DFT results

compound & space group & theory & remark & result \\
\hline
Rb2CrVS4 & C2/c, No. 15 & r2SCAN+rVV10 & - & electron mass (along b) 8.7 m_e; electron mass (at 7° from c) 9.9 m_e; electron mass (at 7° from the normal to the bc plane) 18 m_e \\
Yb6IrO12 & R-3, No. 148 & r2SCAN shifted to the HSE06 gap & - & calculated onset above band gap 0.13 eV; onset of direct absorption at 10 per μm 1.93 eV; direct absorption at 589 nm 22 per μm; efficiency of an ideal solar cell 0.5 μm thick by direct absorption 23.8 % \\
LaMg4Si2 & P42/mnm, No. 136 & DFT (r2SCAN) & - & interband ε2 (0.5 eV) 46; interband ε2 (0.75 eV) 36; interband ε2 (1 eV) 32; interband ε2 (1.25 eV) 26; interband ε2 (1.5 eV) 20; interband ε2 (2 eV) 21 \\
K2LiVO4 & Cmc21, No. 36 & DFT (r2SCAN) & - & hole mass (along a) 2.0 m_e; hole mass (along c) 5.4 m_e; hole mass (along b) 16 m_e \\
CsCuPdF5 & Imma, No. 74 & DFT (r2SCAN) & - & formation energy -2.01 eV/atom \\
K2YNb6Cl18 & R-3, No. 148 & DFT (r2SCAN) & - & site moments (Nb) 0.10 μB \\
RbKVSeS2 & C2/m & r2SCAN+rVV10 & - & electrons per atom (filled shells, Se 4p) 4.9; band centre from the valence band top (filled shells, Se 4p) -2.22 eV; electrons per atom (filled shells, S 3p) 4.8; band centre from the valence band top (filled shells, S 3p) -2.95 eV \\
SrCaZn4 & Imm2, No. 44 & DFT (r2SCAN) & metallic, and in good metals electrons carry most of the heat & bulk over shear modulus 2.00; longitudinal sound speed 3.88 km/s; transverse sound speed 2.13 km/s; mean sound speed 2.37 km/s; Debye temperature 252 K; minimum lattice thermal conductivity 0.58 W/(m K) \\
Li2NiSn3O8 & R-3m, No. 166 & r2SCAN+U & - & electrons per atom (filled shells, O 2p) 5.1; band centre from the valence band top (filled shells, O 2p) -2.65 eV \\
Nb2VFe & P4/mmm, No. 123 & DFT (r2SCAN) & - & magnetic moment 0.10 μB/atom \\
Rh6ZnAs4 & P-6m2 & DFT (r2SCAN) & - & unscreened plasma energy of free electrons 2.78 eV; least unscreened plasma energy over polarisations 2.42 eV; lowest plasmon 20.42 eV; sunlight absorbed by an opaque piece 47 %; daylight through a 10 nm film 23 %; width of hyperbolic range 0.00 eV \\
Ba6Se3SCl2 & C2/m, No. 12 & r2SCAN+rVV10 & - & electrons per atom (filled shells, Ba 5p) 6.0; band centre from the Fermi level (filled shells, Ba 5p) -14.82 eV; electrons per atom (filled shells, Se 4p) 5.4; band centre from the Fermi level (filled shells, Se 4p) -3.83 eV; electrons per atom (filled shells, S 3p) 5.4; band centre from the Fermi level (filled shells, S 3p) -3.97 eV \\
VCr2B6 & P6/mmm, No. 191 & DFT (r2SCAN) & - & largest spin moment within a sphere 1.97 μB \\
Li3Fe(BO3)2 & P-1 & r2SCAN+U & - & formation energy -2.38 eV/atom \\
YRh3B2 & P6/mmm, No. 191 & DFT (r2SCAN) & - & colour CIELAB (L*) 78; colour CIELAB (a*) 1; colour CIELAB (b*) 7; colour CIELAB (C*) 7 \\
Y3Sc3Ni & C2/m, No. 12 & DFT (r2SCAN) & - & largest spin moment within a sphere 0.63 μB \\